Calculated properties

Mo monomer at an A step (square microfacet) on Zn(0001) | r2SCAN+rVV10 (remark: the adatom is metastable, as it's lower once it enters or rearranges the surface; the adatom is partly embedded, or the surface buckles under it; probably depends on the cell's size; functionals disagree on its spin) | distance to the nearest Zn atom (at the step's foot): 2.42 Å | Bader charge (at the step's foot): 0.26 e | magnitude of its Hirshfeld spin moment (at the step's foot): 1.06 μB